Calculated properties

| Formula | Space group | System | Functional | Remark | Result |
|---|---|---|---|---|---|
| (2×1) reconstruction of clean Si(001) | - | band of the Ge-Si stretch of SiH3 bonded to Ge (one mode per cell) at the reacting site after the step SiH4(g) → SiH3* + H* (at neighbouring atoms of two dimers in one row (bare Ge and bare Ge)), cell area 2.4 nm² | GGA-PBEsol | not checked against measurements; the product may have lower forms; rough, from few k-points | infrared intensity (per cell, summed over both in-plane directions) 0.7 km/mol |
| clean Mo(110) surface | - | N atom (bonded to C and W, and to Mo of the surface; one of 2 alike) of intact adsorbed W(NtBu)2(NMe2)2, 0.65 nm⁻² coverage | r2SCAN+rVV10 | partly dissociated, with a bond stretched by over 18%; at best metastable, as a reacted form is lower | bond length N-C 1.48 Å; bond length N-W 2.00 Å; bond length N-Mo (to the surface) 1.99 Å; height above the adsorbate-free surface's top heavy atom 2.3 Å |
| amorphous InGaZnO_x (In/Ga/Zn molar ratio 5/1/6) | - | Zn atom (bonded to 4 O; 3.57 Å from the defect) at an O vacancy holding two H (charge 0; as one H on metal and a hydroxyl; the missing O was bonded to 2 In and 1 Ga; nearest metals Ga at 1.9 Å, In at 2.3 Å, In at 2.5 Å, Zn at 3.2 Å and Zn at 3.8 Å) | r²SCAN | such values missed their lab check; a learned potential made the glass; it may ionize in a larger cell | quadrupole coupling C_Q of ⁶⁷Zn -19.0 MHz; field-gradient asymmetry η 0.13 |
| hydroxyl-terminated monoclinic HfO2(-111) with 2.3 terminal and 2.3 bridged OH per nm² | - | band of the O-H stretch of hydrogen-bonded OH bonded to two Hf (3 modes per cell) at the reacting site before the step O-H* + TiCl4 → O-TiCl3* + HCl, cell area 1.3 nm² | r2SCAN+rVV10 | such values missed their lab check in r2SCAN+rVV10 | harmonic wavenumber (intensity-weighted mean) 3109 cm-1; harmonic wavenumber with D in place of H 2268 cm-1 |
| the gas-phase dissociation SnF4(C2H4)⁻ (in loosely held pieces) → SnF3(C2H4)⁻ (as loosely held pieces) + F | - | - | ωB97M-V//ωB97X-D3(BJ) | not checked against measurements | dissociation energy at 0 K 2.76 eV |
| amorphous InGaZnO_x (In/Ga/Zn molar ratio 1/2/1) | - | In atom (bonded to 6 O at 2.11 to 2.27 Å), sample 7, generated by quenching, no defect introduced | r2SCAN with semicore states | such values missed their lab check, which had only other elements; a learned potential made the glass | quadrupole coupling C_Q of ¹¹⁵In -136 MHz |
| reaction Al(N(CH3)2)3* + Ni(tmeda)Cl2* → Al(N(CH3)2)3Cl* + Ni(tmeda)Cl* on Al-terminated Ni2Al3(10-11) | - | tmeda: tetramethylethylenediamine | RPBE//rev-vdW-DF2 | only an estimate, as no saddle converged | activation barrier from the separately adsorbed reactants 4.99 eV |
| a bilayer of MoSSe (S-Mo-Se from the bottom) on MoSSe (Se-Mo-S from the bottom) in AbA BcB stacking | - | under a vertical pressure of 1 GPa, sites lettered from the bottom, anions in capitals | r2SCAN+rVV10 | not checked against measurements | valence band maximum relative to the vacuum above (at Γ) -4.826 eV; share of the valence band maximum on layer 1 from the bottom 47 %; share of the valence band maximum on layer 2 from the bottom 53 %; conduction band minimum relative to the vacuum above (at K) -3.924 eV; share of the conduction band minimum on layer 1 from the bottom 100 %; share of the conduction band minimum on layer 2 from the bottom 0.00 % |
| A-type La2O3 | - | Bi dopant on a La site, spin-polarized, total moment 1 μB at charge state -1 and 0 μB at charge state -2 | HSE | one charge is never the lowest (negative U); the same atoms are lower as another defect | mass-weighted displacement ΔQ between the charge states (-1/-2) 5.00 amu^½ Å; largest displacement of an atom between the charge states (-1/-2) 0.30 Å |
| Al3Ta | I4/mmm | D0₂₂, ideal shear in the (001)[110] system, relaxed (other stresses zero) | r²SCAN | past the first instability in r2SCAN | lowest phonon frequency (over a small supercell's wavevectors without the translations, negative if imaginary, at 21% shear strain) -1.27 THz |
| clean Cu(100) surface | - | N atom (in N2; bonded to N, and to Cu of the surface) of reacted N2O (split into N2 (on Cu) and O (on Cu)), 0.99 nm⁻² coverage | r2SCAN+rVV10 | other products may be lower | bond length N-N 1.10 Å; bond length N-Cu (to the surface) 1.96 Å; height above the adsorbate-free surface's top heavy atom 2.1 Å |
| ZnInGaO4 | R3m | P on Ga's site, ordered model, charge +2, no free-carrier scattering, 1e20 defects/cm³ | HSE06 (partly with r2SCAN force constants) + T-matrix and Boltzmann transport | the same calculation in r2SCAN missed its lab check on dopants that give free carriers; the defect's scattering is probably a little low; the real, disordered material conducts heat much less well | mean phonon-defect scattering rate from the force-constant change alone (0.5 THz) 0.018 ns⁻¹ |
| the aqueous oxidation of the Si-H bond of Si(SiH3)3-H (a cluster model of silicon) by HO2⁻ | - | 4 further explicit waters, etchant at 1 mol/L, multistep oxidation | PBE0-D3(BJ)/SMD//B3LYP-D4 | this method missed its lab check; the change with temperature is unreliable | log10 of the Eyring rate per bond in s⁻¹ (80 °C, 1 mol/L of etchant) -0.5 |
| the reaction Si2H6* → SiH3SiH2* + H* on Si-terminated tetragonal WSi2(112) precovered with 12.9 O per nm² | - | 1.24 nm² cell | r2SCAN+rVV10//rev-vdW-DF2 | not checked against measurements; the surface itself rearranges; may include a further rebuilding of the surface | reaction energy (each species adsorbed separately) -0.30 eV |
| quartz-type GeO2 | - | F dopant on an O site neighboring a missing O atom, charge +1, atom: Ge with 3 O at 1.74 to 2.04 Å and 1 Ge at 2.48 Å, part of the defect | HSE06 ΔSCF on r2SCAN geometries | such values missed their lab check | core-level Ge 2p binding-energy shift (relative to the perfect crystal) 0.98 eV |
| Cl_O in amorphous In-Zn oxide (In:Zn = 1:5) | - | site mean, EF set to the CBM, μ values = ½E(Cl2) and ½E(O2) | HSE | a learned potential made the glass; not checked against measurements; the sites that gave a value needn't be typical; some sites trap no further electrons; some of its traps are shallow in r2SCAN, and may ionise in a larger cell | formation energy (charge -1) 3.38 eV |
| amorphous InGaZnO_x (In/Ga/Zn molar ratio 2/3/1) | - | O atom (bonded to 2 In and 1 Ga at 1.81 to 2.12 Å), sample 4, generated by quenching, no defect introduced | LAK on r2SCAN geometries | such values missed their lab check; a learned potential made the glass | quadrupole coupling C_Q of ¹⁷O 4.19 MHz |
| initially clean Al(110) with 6.7 Br atoms added per nm² | - | recoil ejection of Al from the surface, Al given momentum along the outward surface normal, 7 Al-Al and 2 Al-Br bonds to the rest of the surface, Δz = 2.24 Å below the highest atom, 0.90 nm² cell, 0 K | PBEsol on r2SCAN geometries | the same calculation in r2SCAN missed its lab check on differences between elements' cohesive energies | frozen-atom removal energy (to take neutral Al far away with every atom frozen) 4.49 eV |
| hydroxylated α-Al2O3(0001), with 15.3 bridging OH per nm² | - | band of the O-H stretch of hydrogen-bonded OH bonded to two Al (the lower in wavenumber of 2 such; 3 modes per cell) at the reacting site before the step O-SiMe3* + ZnEt2 → O-ZnEt* + SiMe3Et (earlier: SiMe3(NMe2) binds at O-H and loses NMe2 as HNMe2), 1.4 nm² cell | r2SCAN+rVV10 | - | mean length of the stretching bonds 0.973 Å; Cartesian force constant between the bond's two atoms (along the bond) 43.9 eV/Å²; hydrogen-bond length from H to O 2.07 Å |
| c-BN | - | Mg dopant on a B site neighboring a H interstitial, charge +1, spin 1/2, about Cs symmetry, nucleus: N with 3 B at 1.50 to 1.52 Å and 1 Mg at 1.83 Å, 2.99 Å from the atom with the most spin, mean of 2 alike | PBEsol on HSE06 geometries | probably depends on the cell's size | isotropic ¹⁴N hyperfine coupling a 0.77 MHz; axial ¹⁴N hyperfine coupling b (A∥ = a + 2b) 2.63 MHz; quadrupole coupling eQVzz/h of ¹⁴N -2.80 MHz; net spin on the atom (in its Voronoi cell) 0.045 electrons |
| nitrided SiO2 on Si-lattice-matched strained Si0.75Ge0.25(110) | - | Si atom (bonded to 3 O at 1.60 to 1.61 Å and 1 N at 1.73 Å; bonded to the added O; 0.8 Å into the amorphous SiO2 from the interface) at an N dangling bond (backed by two Si) with O in place of the N (charge 0; 0.1 Å into the amorphous SiO2 from the interface) in a stack | HSE06 ΔSCF | atoms' shifts narrowly missed their lab check; one small model of the interface; the frozen core made Si's shifts 12% too large in test molecules | core-level Si 2p binding-energy shift (relative to the same atom without the defect) 0.37 eV |
| transition state of the gas-phase protolysis Al(CH3CH(CH3)O)(CH3)2 + CH3SH → Al(CH3CH(CH3)O)(CH3S)(CH3) + CH4 | - | via the spin-singlet route | ωB97X-D3(BJ) | - | Al-C distance (breaking bond) 2.09 Å; Al-C Mayer bond order (breaking bond) 0.72; H-S distance (breaking bond) 1.59 Å; H-S Mayer bond order (breaking bond) 0.52; Al-S distance (forming bond) 2.37 Å; Al-S Mayer bond order (forming bond) 0.64 |
| Rh_i in a-SiCN:H ([H] = 21 at.%) | - | charge state +1, EF at midgap, averaged over the lowest-energy site of each cell | PBEsol on r2SCAN geometries | not checked against measurements; the glass is a bond-switching model; the guest binds to a flaw of the glass in some cells; the glass settled further in some cells | solution energy (against bulk Rh) 0.62 eV; solution energy (against a free Rh atom) -6.06 eV |
| amorphous InGaZnO_x (In/Ga/Zn molar ratio 1/4/1) | - | O atom (bonded to 1 In and 2 Ga; 2.43 Å from the defect) at an O vacancy holding two H (charge +2; as one H on metal and a hydroxyl; the missing O was bonded to 2 Ga and 1 Zn; nearest metals Ga at 1.9 Å, Ga at 2.2 Å, Zn at 2.6 Å, Ga at 3.0 Å and Ga at 3.6 Å) | r²SCAN | not checked against measurements; a learned potential made the glass; without the cell's charged background, about 0.2 eV higher per unit of positive charge; with the core hole its sign may differ | initial-state O 1s binding-energy shift (relative to its element's mean in the defect-free film) 0.52 eV; initial-state O 1s binding-energy shift (relative to the same atom without the defect) 0.62 eV |
| gaseous RuH(iPr-amd)(CO)2 | - | name: dicarbonyl(N,N'-diisopropylacetamidinato)hydridoruthenium | G0W0@ωB97X-D3(BJ)//ωB97X-D3(BJ) | not checked against measurements | binding energy of occupied level 7 (counted from the highest, with levels of like energy grouped) 11.7 eV; binding energy of occupied level 8 (counted from the highest, with levels of like energy grouped) 12.1 eV; binding energy of occupied level 9 (counted from the highest, with levels of like energy grouped) 12.4 eV; binding energy of occupied level 10 (counted from the highest, with levels of like energy grouped) 12.7 eV; binding energy of occupied level 11 (counted from the highest, with levels of like energy grouped) 12.9 eV; binding energy of occupied level 12 (counted from the highest, with levels of like energy grouped) 13.6 eV |
| *CH3OH → *CH3O + *H on C2H5*-precovered Ru(0001), 5.9 C2H5* nm⁻² | - | surface cell area 1.02 nm² | harmonic transition-state theory on RPBE//rev-vdW-DF2 | the reactant is unbound in this method, so this means little | log10 of the forward rate constant in s⁻¹ (200 °C) -1.7; log10 of the forward rate constant in s⁻¹ (300 °C) 0.6; log10 of the forward rate constant in s⁻¹ (400 °C) 2.2 |
| alpha-quartz SiO2 | P3221 | C on Si's site next to Ge on Si's site, in its lowest form at each charge | DD-r2SCAN | not checked against measurements | relaxation volume (charge 0) -28.8 Å³; slope of the formation energy with tensile biaxial strain in the (001) plane (charge 0) 113 meV/%; slope of the formation energy with tensile strain under uniaxial stress along [100] (charge 0, minimum over orientations) 11 meV/%; slope of the formation energy with tensile strain under uniaxial stress along [100] (charge 0, maximum over orientations) 74 meV/% |
| Me-amd loss from adsorbed Al(Me-amd)(CH3) on Al-terminated NiAl(100), giving adsorbed Al(CH3) and adsorbed Me-amd | - | Me-amd: N,N'-dimethylacetamidinate | harmonic transition-state theory on r2SCAN+rVV10//rev-vdW-DF2 | the same calculation in rev-vdW-DF2 missed its lab check on barriers | log10 of the forward rate constant in s⁻¹ (200 °C) 4.9; log10 of the forward rate constant in s⁻¹ (300 °C) 6.4; log10 of the forward rate constant in s⁻¹ (400 °C) 7.5; log10 of the backward rate constant in s⁻¹ (300 °C, per site at unit coverages) 4.2 |
| one adsorbed Re atom at a B-type step (triangular, {111}-like step face) on Re(0001) | - | - | RPBE | the same calculation in r2SCAN+rVV10 missed its lab check on metal adatoms | adsorption energy at the step's foot, from the free atom (negative if bound) -6.227 eV |
| amorphous ternary oxide containing gallium and zinc in a mole ratio of 5 to 1 | - | O atom (bonded to 3 Ga; 3.41 Å from the defect) at interstitial H (charge -1; as H on metal; nearest metals Ga at 1.5 Å, Zn at 2.1 Å, Ga at 2.5 Å, Ga at 2.8 Å and Ga at 2.9 Å) | r²SCAN | not checked against measurements; a learned potential made the glass; usually not the lowest form at this charge; without the cell's charged background, about 0.2 eV higher per unit of positive charge; with the core hole its sign may differ | initial-state O 1s binding-energy shift (relative to its element's mean in the defect-free film) -0.25 eV; initial-state O 1s binding-energy shift (relative to the same atom without the defect) 0.07 eV |
| ZrAl3 | I4/mmm | D023 structure, in shear on (001) along [010], other stresses relaxed | GGA-PBEsol | - | true shear stress (at 21% shear strain) 13.4 GPa; true shear stress (at 24.5% shear strain) 14.2 GPa; true shear stress (at 25.4% shear strain) 14.1 GPa; true shear stress (at 25.8% shear strain) 7.22 GPa; true shear stress (at 26.2% shear strain) 6.50 GPa; true shear stress (at 28% shear strain) 4.67 GPa |
| extra cobalt atom in amorphous SiOₓ where x = 1.5 | - | EF at midgap | DD-PBE0 on r2SCAN geometries | not checked against measurements; the glass is a bond-switching model; no lower charge was tried | most stable charge state 0.00 e |